First-principles data

r²SCAN-D4//ωB97X-D3(BJ) predicts that the gas-phase dissociative ionization e⁻ + NiF(acac) → NiF + acac⁺ (rearranged) + 2 e⁻ (acac: acetylacetonato) (remark: not checked against measurements; an electronic state is unsure) has a 0 K thermochemical threshold energy of 12.95 eV. r²SCAN-D4//ωB97X-D3(BJ) gives the gas-phase dissociative ionization e⁻ + GaCl2(dmp) → GaCl(dmp)⁺ + Cl + 2 e⁻ (dmp: 3-dimethylaminopropyl) (remark: not checked against measurements) a 0 K thermochemical threshold energy of 10.24 eV.